{"compound": "Cd1 S3 Se1 Zn3", "space_group": "R3m, no. 160", "method": "WC", "electron effective mass m* [m0]": 0.14}
{"compound": "Al1 Hg1 In1 Te4", "space_group": "C2, no. 5", "method": "DFT (PBEsol)", "energy of mixing ΔE_mix (reference states: HgAl2Te4 and HgIn2Te4, both in space group I-4) [meV/atom]": -2.897}
{"compound": "MgZn2S3", "space_group": "R3m", "system": "(11-20) surface, 3.8 Å film", "method": "r2SCAN+rVV10", "remark": "doubtful: it includes the strain energy of another functional's geometry", "surface formation energy [J m⁻²]": 0.57}
{"compound": "TaNbRu2", "space_group": "P2/m", "system": "(100) surface, 9.0 Å film", "method": "PET-OMat-S (machine-learned potential)", "surface formation energy [J m⁻²]": 2.15}
{"compound": "Ag2CuSn", "space_group": "Pmn21", "system": "(100) surface, 4.6 Å film", "method": "SevenNet-0 (machine-learned potential)", "surface formation energy [J m⁻²]": 0.62}
{"compound": "K2RbBi", "space_group": "Fm-3m", "method": "DFT (r2SCAN)", "volume [A^3/atom]": 41.0}
{"compound": "ordered Mg0.8Zn0.2O", "space_group": "C2/m, no. 12", "method": "DFT (PBEsol)", "bulk modulus [GPa]": 163}
{"compound": "Sr2N", "space_group": "R-3m", "system": "(11-20) surface, 3.9 Å film", "method": "PET-MAD-S 1.6 (machine-learned potential)", "surface formation energy [J m⁻²]": 0.45}